Calculated properties

formula	symmetry	system	method	remark	ionization potential [eV]
InAgP2Se6	P-31c	two-dimensional crystal, 4 ML	r²SCAN+rVV10	-	5.7
double perovskite IrLa2MgO6 (010) surface	-	11.2 Å slab	DFT-r2SCAN	-	4.5
WMo2Se3Te3	-	neutral Se-on-Te antisite (next to 2 Mo and 1 W) in a sheet, 27-atom cell	vdW-DF-C09	doubtful	5.1
Ga6P5Sb (010) surface	Cm	17.6 Å slab	DFT-HSE06	-	5.1
SnPbS2 (010) surface	C2/m	4.1 Å slab	DFT-PBEsol	-	4.8
aluminium chloride (AlCl3)	R-3	two-dimensional crystal, 1 monolayer	HSE06+D3	-	8.9
Sn2NiRuTa2 (110) surface	I-42d	4.3 Å slab	DFT-r2SCAN	-	4.4
Lu2Zr2O7	C2/m	(110) surface, 5.4 Å film	DFT-r2SCAN	-	6.8